Calculated properties

compound, symmetry, system, method, result
ScAl, Pm-3m, "Os migration by the vacancy mechanism, starting from Os on Sc's site and a vacancy of Sc, whose lowest pair has Os moved to Al's site", DFT (r2SCAN), Bader atomic charge of osmium in the transition-state configuration -3.81 e; local magnetic moment on Os in the transition state 0 μ_B; defect relaxation volume in the saddle-point configuration -16.9 Å^3; minimum Os-Al distance at the transition state 2.58 Å; minimum Os-Sc distance at the transition state 2.83 Å
MoSi₂, "I4/mmm, No. 139", "vacancy-assisted osmium migration, substitutional on the Mo site, paired with V_Mo", DFT (r2SCAN), Bader atomic charge of osmium in the transition-state configuration -1.25 e; local magnetic moment on Os in the transition state 0 μ_B; defect relaxation volume in the saddle-point configuration 5.7 Å^3; minimum Os-Si distance at the transition state 2.54 Å; minimum Os-Mo distance at the transition state 3.10 Å